{"compound": "Sn substitutional for Si at the C11b WSi2 (211) twin boundary", "system": "one solute atom per 0.85 nm²", "method": "DFT-PBEsol", "remark": "not checked against measurements", "Δ(2γ_int) per solute atom in the Rice-Wang model, solute in the as-cleaved position (negative = embrittling) [eV]": -0.45}
{"compound": "Si3N4 on the polar faces of Al0.25Ga0.75N", "system": "added Se atom (bonded to 2 Si at 2.27 to 2.29 Å and 1 Al at 2.38 Å; 1.4 Å into the amorphous Si3N4 from the interface at the metal face (0001) of Al0.25Ga0.75N) at an N dangling bond (backed by two Si and one Al) with Se in place of the N (charge 0; 1.4 Å into the amorphous Si3N4 from the interface at the metal face (0001) of Al0.25Ga0.75N) in a stack", "method": "DFT-HSE06", "remark": "one small model of the interface", "ground-state IAO charge of Se [e]": -0.14}
{"compound": "octafluorocyclobutane adsorbed on fluorinated β-Ga2O3(010), with 2.9 terminal F and 8.7 bridging F per nm²", "system": "coverage 0.73 per nm², intact", "method": "r2SCAN+rVV10", "remark": "the surface is metastable, as it has a lower form", "adsorbate charge state from Bader charge analysis (net charge, electron gain negative) [e]": -0.01, "adsorption-induced vacuum level shift [eV]": -0.25}
{"compound": "surface reaction CH2CCHNH2* → CH2CCHNH* + H* over θ-CuAl2(101) (Al/Cu termination)", "method": "rev-vdW-DF2", "remark": "this method missed its lab check", "activation energy from the adsorbed reactant [eV]": 0.82, "transition-state energy referenced to the vapour-phase reactant [eV]": -1.38}
{"compound": "bare Pt(111)", "system": "surface Pt atom (bonded to 9 Pt, and to Cl and Ta of the adsorbate; 0.2 Å above the adsorbate-free surface's top heavy atom) beside the adsorbed product of the step TaCl5 → TaCl4* + Cl*, coverage 0.94 per nm²", "method": "RPBE ΔSCF on r2SCAN+rVV10 geometries", "remark": "its lab check passed, but had no case like this; the program warned about the relaxation's electronic state; the product may have lower forms", "Pt 4f7/2 core-level binding energy (CLBE, Fermi-level reference, aligned to one measured peak) [eV]": 71.11, "Pt 4f7/2 core-level shift with respect to the substrate line [eV]": 0.05}
{"compound": "(110) ZnF2 surface", "system": "ligand transfer F* + CCl4 → Cl* + CFCl3, which hands Cl to a top Zn atom (originally bonded to 5 F), 1.65 nm² cell", "method": "RPBE//r2SCAN+rVV10", "remark": "not checked against measurements", "ΔE_ads before reaction (negative if bound) [eV]": 0.40, "net reaction energy including product desorption, relative to the separated reactants [eV]": -0.30, "reaction energy before product desorption, relative to the separated reactants [eV]": 0.04, "desorption energy of the volatile product [eV]": -0.34}
{"compound": "InGaZnO4", "space_group": "P2/m", "system": "F interstitial paired with a F interstitial, with its cations ordered, net spin 1 μB at charge -1 and 0 μB at charge -2, in a metastable form at charge -2", "method": "DD-r2SCAN", "remark": "one charge is never the lowest (negative U); such values missed their lab check", "free-to-bound emission linewidth at 0 K (hole capture in charge state -2) [eV]": 0.47}
{"compound": "zinc-blende GaAs", "space_group": "F-43m", "system": "Cl on As's site, net spin 0 μB at charge +2 and 1 μB at charge +1", "method": "DD-r2SCAN", "remark": "one charge is never the lowest (negative U); such values missed their lab check", "E_abs for electron photoemission to the conduction band from q = +1 (vertical) [eV]": 0.65, "vertical PL energy, valence band hole captured by the defect at q = +1 [eV]": 0.69}
{"compound": "wurtzite AlN doped with 8.33% Y on the cation sites", "system": "(0001) film at +1% biaxial strain, one quasi-random Al44Y4N48 cell, uniform polarization reversal through the layered hexagonal structure", "method": "r2SCAN+rVV10", "transition-state volume per cation [Å^3]": 19.75, "axial ratio c/a of the saddle-point configuration": 1.394, "calculated band gap Eg (at the transition state) [eV]": 3.10}
{"compound": "single cobalt adatom at an A-type step, with its square microfacet, on Au(111)", "method": "r2SCAN+rVV10", "remark": "this method missed its lab check on barriers", "Ea for hopping on the upper terrace [eV]": 0.098, "diffusion barrier for hopping along the lower step edge [eV]": 0.615, "step-descent barrier by hopping, from the upper step edge [eV]": 0.439, "ΔEES for the hopping mechanism, ETS(descent) − ETS(terrace) [eV]": 0.286, "Ea for step descent by exchange (initial state at the upper step edge) [eV]": 0.080, "excess energy of the exchange-descent transition state over the terrace-diffusion transition state [eV]": -0.073}
{"compound": "c-In2O3", "system": "Ag substituting for In, on the In site with 6 O neighbours at a mean 2.19 Å, net spin 1 μB at charge +1 and 0 μB at charge 0, in a metastable form at charge +1", "method": "HISS", "remark": "this method missed its lab check", "(0/+) level relative to the valence band maximum [eV]": 1.02, "donor ionization energy (0/+) [eV]": 2.52}
{"compound": "amorphous gallium zinc oxide with an atomic Ga:Zn ratio of 1:2", "system": "O atom (bonded to 1 Ga and 2 Zn; to 1 Ga and 3 Zn without the defect; 1.71 Å from the defect) at interstitial H (charge +1; as a hydroxyl; nearest metals Zn at 2.3 Å, Zn at 2.4 Å, Ga at 2.5 Å, Zn at 2.8 Å and Zn at 3.0 Å)", "method": "LAK on r2SCAN geometries", "remark": "such values missed their lab check; a learned potential made the glass", "¹⁷O quadrupolar coupling constant C_Q [MHz]": 3.32}
{"compound": "amorphous In-Ga-Zn oxide (In:Ga:Zn = 2:1:1)", "system": "O atom (bonded to 1 In, 2 Ga and 1 Zn at 1.85 to 2.29 Å), defect-free, quenched sample 8", "method": "r2SCAN with semicore states", "remark": "such values missed their lab check; a learned potential made the glass", "¹⁷O quadrupolar coupling constant C_Q [MHz]": -3.10}
{"compound": "OH-terminated α-Al2O3(0001) with 15.3 bridging OH nm⁻²", "system": "band of the bend of OH bonded to two Al (mixed with the Si-O stretch of O bonded to two Al and Si; the 2nd highest in wavenumber of 3 such; one mode per cell) at the reacting site before the step O-SiMe3* + Al2Me6 → O-Al2Me5* + SiMe4 (earlier: SiMe3(NMe2) binds at O-H and loses NMe2 as HNMe2), 1.4 nm² cell", "method": "rev-vdW-DF2", "remark": "such values missed their lab check in r2SCAN+rVV10", "ν̃_harm [cm⁻¹]": 879}
{"compound": "pristine Mo(110) slab", "system": "band of the W-C stretch of C bonded to three Mo, O and W (one mode per cell) at the reacting site after the step W(CO)6 → W(CO)5* + CO*, 1.1 nm² cell", "method": "rev-vdW-DF2", "remark": "the product may have lower forms", "mean bond distance of the stretching bonds [Å]": 2.129}
{"compound": "amorphous phase of In-Ga-Zn-O with 3:2:1 cation stoichiometry", "system": "In atom (bonded to 6 O at 2.09 to 2.36 Å), defect-free, quenched sample 4", "method": "LAK on r2SCAN geometries", "remark": "such values missed their lab check, which had only other elements; a learned potential made the glass", "¹¹⁵In quadrupolar coupling constant C_Q [MHz]": 316}
{"compound": "clean Ge(111)-2×2 adatom surface", "system": "reaction H2O(g) → OH* + H* (dissociative adsorption; OH goes to the Ge adatom and H to the Ge rest atom) at an adatom and the nearest rest atom (bare Ge and bare Ge), 1.66 nm² cell", "method": "r2SCAN+rVV10", "ΔZPE‡ (transition state minus adsorbed state) [eV]": -0.13, "ZPE correction to the transition state energy, referenced to the separated reactants [eV]": -0.07, "ZPE correction to the adsorption energy of the unreacted adsorbed state [eV]": 0.05, "zero-point energy correction to the reaction energy from the separated reactants to the product [eV]": -0.02}
{"compound": "SiH2I2_ad on the Si termination of tetragonal MoSi2(112) already bearing I adatoms at an areal density of 5.6 nm⁻²", "system": "1.24 nm² cell", "method": "RPBE//rev-vdW-DF2", "remark": "the same calculation in rev-vdW-DF2 missed its lab check on clean surfaces; the surface itself rearranges; the search may have missed a lower arrangement of the layer", "binding energy to the surface (negative if bound) [eV]": 0.26, "ΔE_ads relative to the clean surface (positive = weaker adsorption) [eV]": 0.09}
{"compound": "P-4m2 phase of Si3Ge with antimony substituted for 1.04% of its silicon atoms (3.8×10²⁰ dopants per cm³)", "system": "ordered alloy, periodic array of neutral dopants, site beside 2 Si and 2 Ge, at the undoped r2SCAN lattice, site symmetry mm2, no spin-orbit coupling", "method": "TASK on r2SCAN geometries", "remark": "not checked against measurements; another form is close in energy, and other methods may prefer it; the sampled k-points may miss some valleys", "EF relative to the CB edge [eV]": 0.349}
{"compound": "wurtzite AlN", "space_group": "P63mc", "system": "Zn on Al's site next to interstitial H, charge -1, spin 1/2, about Cs symmetry, nucleus: Al with 4 N at 1.87 to 1.90 Å, 4.0 Å from the atom with the most spin", "method": "DFT-HSE06", "remark": "this charge is never the stable one", "²⁷Al quadrupolar coupling constant [MHz]": 1.95, "asymmetry of the EFG tensor": 0.49, "Voronoi atomic spin population ρ [electrons]": 0.010, "s-orbital spin population in the atom's PAW sphere [electrons]": 0.003, "atomic p spin population ρp (PAW sphere) [electrons]": 0.005, "atomic d spin population ρd (PAW sphere) [electrons]": 0.001}
{"compound": "interstitial hydrogen in amorphous indium germanium oxide (In:Ge = 5:1)", "system": "155-atom sample no. 5, Fermi level at the conduction band minimum, against ½H2", "method": "HSE06 (relaxed in HSE06)", "remark": "a learned potential made the glass; not checked against measurements; includes a lasting rearrangement of the glass", "lowest formation energy over all sites for a hydroxyl next to two trapped electrons at charge -1 [eV]": -0.18}
{"compound": "ZrN", "space_group": "Fm-3m", "system": "in tension along [221], other stresses relaxed", "method": "DFT-r2SCAN", "[1-10] lateral strain at a longitudinal tensile strain of 30% [%]": -4.5, "[1-10] lateral strain at a longitudinal tensile strain of 32.5% [%]": -4.4, "[1-10] lateral strain at a longitudinal tensile strain of 35% [%]": -4.2, "[1-10] lateral strain at a longitudinal tensile strain of 37.5% [%]": -4.1}
{"compound": "amorphous phase of In-Ga-Zn-O with 1:3:6 cation stoichiometry", "system": "O atom (bonded to 1 Ga and 3 Zn; to 1 Ga and 2 Zn without the defect; 2.90 Å from the defect) at an O vacancy (charge +2; the missing O was bonded to 1 Ga and 3 Zn; nearest metals Zn at 2.0 Å, Zn at 2.5 Å, Zn at 2.8 Å, Zn at 2.8 Å and Ga at 3.0 Å)", "method": "DFT-r2SCAN", "remark": "such values missed their lab check; a learned potential made the glass; includes a lasting rearrangement of the glass", "¹⁷O quadrupolar coupling constant C_Q [MHz]": -2.65, "asymmetry ηQ of the quadrupole coupling tensor": 0.46}
{"compound": "SnF4(001)", "system": "ligand transfer F* + Ga(CH3)3 → CH3* + GaF(CH3)2, which hands CH3 to a top Sn atom (originally bonded to 6 F), 1.65 nm² cell", "method": "HSE06-D3(BJ)//r2SCAN+rVV10", "remark": "r2SCAN+rVV10 missed its lab check on barriers; a more strongly bound state lies off this path", "overall activation energy with desorption included, taken as the largest climb from any state to a later one [eV]": 0.88}
{"compound": "cristobalite-like GeSe2", "space_group": "I-42d", "system": "interstitial W", "method": "DD-RSH-CAM", "shortest W–Se bond length, q = -4 [Å]": 2.44}
{"compound": "ordered In0.25Al0.75P", "space_group": "P-43m", "system": "Au substituting for Al, an ordered alloy, with the pure elements as reservoirs", "method": "r2SCAN with HSE06 band edges", "remark": "not checked against measurements", "defect formation enthalpy with the Fermi energy at midgap [eV]": 2.89, "stable charge state q at midgap EF [e]": -1}
{"compound": "SiH3N(CH3)2 adsorbate on Si-terminated NiSi2(111) bearing 15.6 Ni atoms nm⁻²", "system": "1.15 nm² cell", "method": "rev-vdW-DF2", "remark": "this method missed its lab check on clean surfaces", "binding energy to the surface (negative if bound) [eV]": -2.37}
{"compound": "C_i near the a-Al2O3/a-InGa3Zn2O8 interface", "system": "0.8 Å into the amorphous InGa3Zn2O8 from interface 2, bonded to 1 Ga + 2 O at charge +2, bonded to 1 Ga + 1 In + 1 O at charge 0", "method": "DFT-r2SCAN", "remark": "one site in one model; one charge is only metastable; includes a wider rearrangement of the stack; the same calculation in HSE06 missed its lab check", "Fermi level above the amorphous InGa3Zn2O8 VBM at which charge states +2 and +1 have equal formation energy [eV]": 3.07}
{"compound": "gaseous BHMe2", "system": "name: dimethylborane", "method": "G0W0@ωB97X-D3(BJ)//ωB97X-D3(BJ)", "binding energy of occupied level 1, counted from the highest, with levels of like energy grouped [eV]": 11.7, "binding energy of occupied level 2, counted from the highest, with levels of like energy grouped [eV]": 11.7, "binding energy of occupied level 3, counted from the highest, with levels of like energy grouped [eV]": 13.9, "binding energy of occupied level 4, counted from the highest, with levels of like energy grouped [eV]": 14.5, "binding energy of occupied level 5, counted from the highest, with levels of like energy grouped [eV]": 14.9, "binding energy of occupied level 6, counted from the highest, with levels of like energy grouped [eV]": 16.2}
{"compound": "reaction AlH(CH3)2* → AlH(CH3)* + CH3* on Al-terminated γ-TiAl(110) precovered with 4.4 N(CH3)2 per nm²", "system": "1.37 nm² cell", "method": "r2SCAN+rVV10//rev-vdW-DF2", "remark": "this method puts whole depositions too far uphill; the layer rearranges into a higher form than its reference, and a lower one may exist; an adsorbed state may be short-lived; the slab's lower magnetic state isn't used", "ΔrE for separately adsorbed species [eV]": -0.88}
{"compound": "the gas-phase abstraction Si(CH3)4 + O → Si(CH2)(CH3)3 + OH", "method": "transition-state theory with Eckart tunneling on r2SCAN-D4//ωB97X-D3(BJ)", "log₁₀ of the second-order rate constant (cm³ molecule⁻¹ s⁻¹) in the infinite-pressure limit at 100 °C": -9.3, "log₁₀ of the second-order rate constant (cm³ molecule⁻¹ s⁻¹) in the infinite-pressure limit at 200 °C": -9.3, "log₁₀ of the second-order rate constant (cm³ molecule⁻¹ s⁻¹) in the infinite-pressure limit at 300 °C": -9.4, "log₁₀ of the second-order rate constant (cm³ molecule⁻¹ s⁻¹) in the infinite-pressure limit at 400 °C": -9.6}
{"compound": "MoN", "space_group": "Pnma", "system": "vanadium substituting for Mo", "method": "PBEsol on r2SCAN geometries", "remark": "not checked against measurements; the perfect host can distort, which makes this less sure", "defect formation energy of dissolved V, chemical potentials fixed by bulk V and bulk Mo [eV]": -1.25}